Q: What does DFT-r2SCAN give for Rh3La4Ge in Pmm2?
A: The C_abs/V of a small sphere in water (400–700 nm) is 13 μm²/μm³ and the C_abs/V of a small sphere in water (700–1350 nm) is 5.1 μm²/μm³.

Task: estimate the DFT-r2SCAN result for Co5FeZr6 in Cmmm.
Answer: per-atom electron population of the occupied Zr(4d) states 3.2, barycentre of the filled part of the Zr 4d band referenced to the Fermi energy -2.36 eV, per-atom electron population of the occupied Fe(3d) states 6.9, barycentre of the filled part of the Fe 3d band referenced to the Fermi energy -1.67 eV, per-atom electron population of the occupied Co(3d) states 7.8 and barycentre of the filled part of the Co 3d band referenced to the Fermi energy -2.40 eV

Task: estimate the DFT-HSE06 result for SnTiY2O7 in Imma.
Answer: calculated energy band gap 4.62 eV

Task: estimate the r2SCAN shifted to the HSE06 gap result for AgV2O6 in P-1.
Answer: refractive index at 589 nm at 16° to the c axis 1.26, refractive index at 589 nm for light polarized at 37° to b 1.36 and principal refractive index at 589 nm (axis close to the bc-plane normal) 2.41

Task: estimate the DFT-r2SCAN result for Fr3CmSb2O6 in P-3m1.
Answer: in-plane (ab) electron effective mass 1.4 mₑ and m_e*[001] 5.2 mₑ

Q: What does r2SCAN+rVV10 give for Pb2AgSrCl8 in P2/m?
A: The barycentre of the filled part of the Cl 3p band referenced to the Fermi energy is -2.22 eV.

Task: estimate the r2SCAN + spin-orbit coupling result for Zn2NiMn in Fm-3m.
Answer: spin-only magnetisation 0.87 T

Task: estimate the DFT-r2SCAN result for Al2AgPd8 in Immm.
Answer: imaginary dielectric function ε_2 (interband only) at 3 eV 10 and imaginary dielectric function ε_2 (interband only) at 5 eV 4.5

Task: estimate the DFT-r2SCAN result for the 189Os Mössbauer spectrum of RbOsTeO6 in P312.
Answer: δ(Os) relative to the ¹⁸⁹Ir source -0.16 mm/s

Task: estimate the DFT-r2SCAN result for Hf2ZrNbN in P4/mmm.
Answer: R(450 nm) 48 %, R(550 nm) 54 %, R(633 nm) 56 % and R(650 nm) 57 %

Task: estimate the r2SCAN shifted to the HSE06 gap result for CaZn(SO4)2 in P-3.
Answer: ordinary refractive index at 589 nm 1.66 and n_c(589 nm) 1.67

Task: estimate the DFT-r2SCAN result for Cr2Yb2C3 in C2/m.
Answer: log-log slope of magnetic moment versus volume 4.62 and bulk modulus of elasticity 124 GPa